We ran r2SCAN, of the electrons alone, at long wavelengths on lanthanum oxybromide [P4/nmm] and found that its birefringence is 0.059 and its refractive index is 2.100. Measurements on LaOBr (tetragonal, P4/nmm) find a refractive index of 2 (Tb- or Tm-doped phosphor).
When AuSCl [P21/c] is calculated with r2SCAN, of the electrons alone, the birefringence is 0.861 and the refractive index is 2.668.
When TlCa2SbTe4 [Cmmm] is calculated with r2SCAN, of the electrons alone, the birefringence is 0.290 and the refractive index is 4.134.
We ran r2SCAN, of the electrons alone, at long wavelengths on sodium trifluoroberyllate [P-1] and found that its birefringence is 0.004 and its refractive index is 1.329.